Computed values

## CaMg$_{2}$Ir in Cmcm
rev-vdW-DF2 results
electronic density of states near the Fermi level (within about 0.2 eV): 0.430 states/eV per atom

## ScRh2Si in I4/mmm, neutral Rh-on-Si antisite, 32-atom cell, from the pure elements
DFT (r2SCAN) results
formation energy E$_{f}$: 0.96 eV

## In$_{2}$Au$_{2}$Sn in P2$_{1}$/m
DFT (r2SCAN) results
smallest interatomic separation: 2.748 angstrom

## NiCu$_{7}$Zn$_{4}$ in P-1, neutral vacant Cu site (Va$_{Cu}$) (next to 6 Cu and 6 Zn), relative to the pure elements, supercell of 24 atoms
r2SCAN+rVV10 results
formation energy E$_{f}$: 0.85 eV

## TiNbWAl in P4mm, (110) surface, 6.9 Å film
rev-vdW-DF2 results
electronic density of states near the Fermi level (within about 0.2 eV): 1.027 states/eV per atom

## CsRbAu2S4 in P4/m
DFT (LDA) results
theoretical band-gap energy: 1.00 eV

## brownmillerite Ca$_{2}$Al$_{2}$O$_{5}$, Ga-on-Al substitution (Ga$_{Al}$) (6-fold site), site fraction 1/8
AM05 results
theoretical maximum gap around the Fermi energy: 3.636 eV
theoretical occupied-unoccupied gap: 3.636 eV

## Ti$_{2}$WRh in P4/mmm, (110) slab, 4.4 Å thick film
DFT (LDA) results
electronic density of states near the Fermi level (within about 0.2 eV): 1.444 states/eV per atom